DFT results

crystal & space group & system & theory & remark & result \\
\hline
bare C54-TiSi2(001) & - & In atom (bonded to 3 C, and to 2 Si of the surface) of intact adsorbed InMe3, coverage 0.64 per nm² & r²SCAN on r²SCAN+rVV10 geometries & the thin slab distorts; the surface is metastable, as it has a lower form; at best metastable, as a reacted form is lower & In Bader charge (ground state) 0.97 e; Bader charge on core-ionised In, counting the hole's positive charge 1.09 e; increase in the adsorbate's Bader electron population with the core hole (an overestimate of the charge transfer) 0.76 \\
nickel monosilicide (NiSi) & Pnma & interstitial ruthenium & PBEsol on r²SCAN geometries & not checked against measurements; it pushes an atom of Ni off its site & Ru defect formation energy (reference: elemental bulk Ru) 0.78 eV \\
bare Ru(0001) slab & - & reaction [C4H6O]H* + RuO4 → [C4H6O]ORuO2(OH)* at a full inhibitor layer of butanal (bound by butanal → C4H7O* + ½ H2; 3.8 per nm²), 1.57 nm² cell & rev-vdW-DF2//r²SCAN+rVV10 & not checked against measurements; its electronic state is in doubt; the adsorbed precursor is ionized, so this holds only at about one per cell & surface reaction barrier starting from the adsorbed state 0.55 eV \\
acetone adsorbed on bare RuO2(110) & - & coverage 0.85 per nm², intact & r²SCAN+rVV10 & the slab's magnetism is unchecked; the slab's magnetism is probably much exaggerated & sum of the net atomic Bader charges over the adsorbate 0.12 e; adsorption-induced work function change -1.23 eV; absolute Hirshfeld spin moment of the adsorbate 0.02 Bohr magnetons \\
decomposition of chemisorbed or physisorbed Al(CH3)F2 to surface-bound Al(CH3)F and F on Al/Ni-terminated NiAl(110) & - & - & harmonic transition-state theory on rev-vdW-DF2 & this method missed its lab check on barriers & log10 of the forward rate constant in s⁻¹ at 200 °C 5.8; log10 of the forward rate constant in s⁻¹ at 300 °C 7.1; log10 of the forward rate constant in s⁻¹ at 400 °C 8.0; log10 of the backward rate constant in site⁻¹ s⁻¹ at 300 °C and unit coverages 12.2; log10 of the reactive sticking probability at 300 °C 0.0 \\
monoclinic ZrO2 & P21/c & N on O's site next to a vacancy of O, in the lowest form on its migration path & PBEsol & a rival form or path lies close; not checked against measurements & relaxation volume in charge state -1 with the Fermi level at the valence band maximum 2.2 Å^3; relaxation volume ΔV_rel of the -1 charge state, Fermi energy at the conduction band edge 1.2 Å^3 \\
Be and Ge co-doped wurtzite AlN (12.5% and 12.5% of cation sites, respectively) & - & stress-free, one quasi-random Al36Be6Ge6N48 cell & PBEsol & the same calculation in HSE06 missed its lab check & calculated band gap (counting any defect levels) 2.8 eV \\
β-silicon nitride & - & gold at the silicon position, charge -1, atom: N with 2 Si at 1.67 to 1.69 Å and 1 Au at 1.97 Å, 2.0 Å from the defect & PBEsol ΔSCF on r²SCAN geometries & such values missed their lab check; the ground state's spin is unsure; less sure, as charge may have moved towards the hole & N 1s XPS chemical shift vs. the equivalent site in the defect-free crystal -1.10 eV; N 1s core-level binding energy shift relative to the average over N sites in the perfect crystal -1.38 eV \\
IGZO (InGaZnO4) & P2/m & gallium–oxygen divacancy, Ga and Zn ordered in rows, charge 0, spin 1/2, on the O site with 2 Ga and 2 Zn at a mean 1.99 Å, about C1 symmetry, nucleus: In with 6 O at 2.10 to 2.26 Å, 4.75 Å from the atom with the most spin & r²SCAN on HSE06 geometries & - & quadrupolar coupling constant C_Q of ¹¹⁵In 187 MHz; site spin magnetisation (Voronoi-cell integration) 0.000 electrons \\
an extra Al atom in amorphous La2Si2O7 & - & charge +3, Fermi level at mid-gap, mean over cells' lowest sites & r²SCAN+rVV10 on r²SCAN geometries & not checked against measurements; a learned potential made the glass & solution energy with respect to elemental bulk Al -3.33 eV; incorporation energy relative to an isolated Al atom -7.07 eV \\
gaseous ZnMe2(OMe2) & - & name: (dimethyl ether)dimethylzinc & binary-encounter-Bethe (BEB) theory on Hartree-Fock orbitals with an ωB97M-V threshold & not checked against measurements & total EI cross section (70 eV) 16.1 Å²; total EI cross section (100 eV) 15.9 Å²; total EI cross section (200 eV) 13.1 Å²; total EI cross section (500 eV) 8.04 Å²; total EI cross section (1000 eV) 5.01 Å² \\
Si4O5N2 glass & - & one Ne atom, at one cell's bottleneck, in a ring of 6 Si, 3 N and 3 O atoms, centred 2.05 Å from the nearest atom of the undisturbed glass, closest contact Ne to O 2.38 Å & r²SCAN+rVV10 & not checked against measurements; a learned potential made the glass; the top is approximate, as no saddle converged & energy barrier for permeation from the gas phase to the highest saddle point on the most favourable path through the glass 0.49 eV; migration energy E_m (deepest site to the peak of the lowest-barrier path across the glass) 0.65 eV; ZPE-corrected minus uncorrected permeation barrier 0.03 eV \\
the reaction Al(acac)I* → Al(acac)* + I* on Al/Rh-terminated RhAl(110) & - & acac: acetylacetonate & rev-vdW-DF2 & this method missed its lab check; a pose with a barely broken bond is lower; an earlier saddle may be higher; the top lies below the separated reactants or products & energy barrier for the surface reaction from the adsorbed initial state -0.08 eV \\
polar o-Hf0.5Zr0.5O2 with 6.25% of the cations replaced by Ga and 1.56% of the O sites left vacant as compensation & - & (001) film at +2% biaxial strain, one quasi-random Hf15Zr15Ga2O63 cell, single domain, axis 1 the long one and 3 along the polarization as counted from fluorite & LDA & not checked against measurements & piezoelectric stress constant e33 -1.86 C/m2; piezoelectric stress constant e31 -2.06 C/m2; piezoelectric stress constant e32 -1.63 C/m2; piezoelectric stress constant e15 -0.43 C/m2; piezoelectric stress constant e24 0.80 C/m2 \\
polar o-phase (Pca21) Hf0.75Zr0.25O2 containing uncompensated O vacancies at a site concentration of 4.69% & - & stress-free, one quasi-random Hf24Zr8O61 cell, single domain, axis 1 the long one and 3 along the polarization as counted from fluorite & HSE06 & not checked against measurements & 33 component of the piezoelectric strain tensor d -2.7 pm/V; 31 component of the piezoelectric strain tensor d -2.9 pm/V; 32 component of the piezoelectric strain tensor d -1.6 pm/V; 15 component of the piezoelectric strain tensor d -2.8 pm/V; 24 component of the piezoelectric strain tensor d 5.9 pm/V; thin-film piezoelectric coefficient d33,f along c, substrate-clamped -4.01 pm/V \\
the asymmetric 44.4° grain boundary (1 -11 5)/(-1 -1 1) (Σ21) in fcc Al & - & - & r2SCAN & not checked against measurements; sensitive to the k-points & interfacial energy of the grain boundary 0.66 J/m² \\
hafnia (HfO2) & Pca21 & interstitial boron & HSE06 & a lower state may be missing; the host's gap may be too narrow; this method missed its lab check & E(+/3+) - E_VBM 4.22 eV; E_CBM - E(+/3+) 1.85 eV; E(-/+) - E_VBM 4.32 eV; E_CBM - E(-/+) 1.75 eV \\
α-quartz silica & - & missing silicon atom, net spin 0 μB at charge 0 and 1 μB at charge -1, in a metastable form at charge 0 & HISS & may be a broken-symmetry spin state; one charge is never the lowest (negative U); one vibration describes it poorly; such values missed their lab check & S_HR in charge state 0, from the geometry of charge state -1 110; effective phonon frequency ħΩ for charge state 0 in the 0/-1 configuration coordinate diagram 17 meV; S_HR in charge state -1, from the geometry of charge state 0 47; effective phonon frequency ħΩ for charge state -1 in the 0/-1 configuration coordinate diagram 31 meV; emission bandwidth at 0 K for hole capture by a center of charge -1 0.61 eV \\
O_i in a-In-Zn-O (In:Zn = 2:1) & - & at a site where it rests at charge 0 as a peroxide ion, with O bonded to Zn at 1.96 Å, In at 2.20 Å, In at 2.56 Å, and O bonded to Zn at 2.03 Å, In at 2.23 Å & r2SCAN & a learned potential made the glass; not checked against measurements, and a related check on crystals missed; a single hole may be bound too weakly; one site in one model & U_eff -0.08 eV \\
reaction AlH(iPr-amd)* → Al(iPr-amd)* + H* on Cu(111) & - & iPr-amd: N,N'-diisopropylacetamidinate & optB88-vdW//rev-vdW-DF2 & the same calculation in rev-vdW-DF2 missed its lab check & energy barrier for the surface reaction from the adsorbed initial state 0.14 eV \\
silicon (Si) & - & substitutional boron dopant complexed with interstitial iron, charge +1, spin 2, about Cs symmetry, nucleus: B with 4 Si at 2.10 to 2.17 Å and 1 Fe at 2.17 Å, part of the defect, 2.17 Å from the atom with the most spin & HSE06 & - & ¹¹B quadrupolar coupling constant C_Q -0.64 MHz; EFG asymmetry parameter η 0.57; site spin magnetisation (Voronoi-cell integration) 0.071 electrons; spin-up minus spin-down s occupation in the atom's PAW sphere -0.002 electrons; N_p↑ − N_p↓ in the atom's PAW sphere 0.033 electrons \\
gaseous Sc(OH) & - & name: hydroxoscandium & PBE0-D3(BJ)//ωB97X-D3(BJ) & - & relative electronic energy of the triplet (singlet = 0) 0.10 eV \\
amorphous In-Ga-Zn-O (In:Ga:Zn = 3:1:2) & - & O atom (bonded to 1 In and 3 Zn; 3.68 Å from the defect) at interstitial H (charge -1; as H on metal; nearest metals Zn at 1.7 Å, In at 1.9 Å, In at 2.8 Å, Zn at 3.0 Å and Zn at 3.2 Å) & r2SCAN & not checked against measurements; a learned potential made the glass; usually not the lowest form at this charge; includes a lasting rearrangement of the glass; without the cell's charged background, about 0.2 eV higher per unit of positive charge; with the core hole its sign may differ & initial-state O 1s core-level shift (CLS) from the mean O binding energy in the defect-free film -0.66 eV; O 1s BE shift (initial state only, same atom, defective minus pristine) 0.08 eV \\
gas-phase dissociative ionization e⁻ + SiH2(iBu) → SiH(iBu)⁺ + H + 2 e⁻ & - & - & ωB97M-V//ωB97X-D3(BJ) & not checked against measurements & minimum energy thermochemically required for the reaction at 0 K 10.54 eV \\
CH2 adsorbed on OH-terminated amorphous Al2O3 (7.2 OH nm⁻²) & - & coverage 0.90 per nm², intact & rev-vdW-DF2//r²SCAN+rVV10 & not checked against measurements; one small patch, and a learned potential made the glass; the surface is metastable, as it has a lower form; at best metastable, as a reacted form is lower in r2SCAN+rVV10; a bond of the surface opens & adsorption energy (negative if bound) -2.64 eV \\
amorphous Ga-Zn oxide (Ga:Zn = 5:1) & - & O atom (bonded to 2 Ga and 1 Zn; to 1 Ga and 2 Zn without the defect; 3.41 Å from the defect) at interstitial H (charge -1; as a hydroxyl; nearest metals Ga at 2.4 Å, Ga at 2.4 Å, Zn at 2.9 Å, Ga at 2.9 Å and Ga at 3.3 Å) & HSE06 on r²SCAN geometries & such values missed their lab check; a learned potential made the glass; metals trap two of the electrons, and in HSE06 such forms are almost never as stable as charge +1 & C_Q (e²qQ/h) of ¹⁷O 5.25 MHz \\
gas-phase dissociative electron attachment e⁻ + BCl3(thf) → BCl2(thf)⁻ (rearranged) + Cl & - & thf: tetrahydrofuran & PBE0-D3(BJ)//ωB97X-D3(BJ) & not checked against measurements & minimum energy thermochemically required for the reaction at 0 K 3.50 eV \\
amorphous oxide of In and Zn in the atomic ratio 5:1 & - & H atom (neighbours In at 1.87 Å (which has 4 O), In at 2.11 Å (5 O), In at 2.19 Å (5 O); nearest O at 2.54 and 2.57 Å) at an O vacancy holding two H (charge +1; as two H on metals; the missing O was bonded to 3 In; nearest metals In at 2.1 Å, In at 2.1 Å, In at 2.2 Å, Zn at 3.3 Å and Zn at 3.4 Å) & HSE06 on r²SCAN geometries & a learned potential made the glass; the structure isn't a minimum in HSE06; this form is never the stable one in HSE06 & s-like net spin within the atom's PAW radius 0.002 electrons \\
indium nitride (InN) & P63mc & Si substituting for In at the I2 intrinsic stacking fault on (0001), charge +1 & r2SCAN & - & Bader charge of Si at the site nearest the fault plane 3.09 e; nearest-neighbour distance of Si at the site closest to the fault plane 1.808 Å; Bader charge of Si far from the fault 3.10 e; shortest interatomic distance to Si at a site far from the fault 1.803 Å \\
SiBrI adsorbed on Si-terminated Mo5Si3(110) & - & - & rev-vdW-DF2 & - & shortest adsorbate-to-substrate Si–Mo bond distance 2.50 Å; Br-Si bond length of the adsorbed species 2.28 Å; Si-I bond length of the adsorbed species 2.51 Å \\
the gas-phase dissociative electron attachment e⁻ + C2F3Cl → C2F3⁻ + Cl & - & parent molecule: chlorotrifluoroethylene & CCSD(T)//ωB97X-D3(BJ) & not checked against measurements & minimum energy thermochemically required for the reaction at 0 K 1.74 eV \\
amorphous In-Ga-Zn oxide (In:Ga:Zn = 1:1:4) & - & O atom (bonded to 1 In and 3 Zn; 3.56 Å from the defect) at interstitial H (charge -1; as a hydroxyl; nearest metals Zn at 2.2 Å, Zn at 2.4 Å, Zn at 2.4 Å, Ga at 2.6 Å and In at 2.9 Å) & HSE06 on r²SCAN geometries & such values missed their lab check; a learned potential made the glass; it may ionize in a larger cell; metals trap two of the electrons, and in HSE06 such forms are almost never as stable as charge +1 & C_Q (e²qQ/h) of ¹⁷O -2.57 MHz \\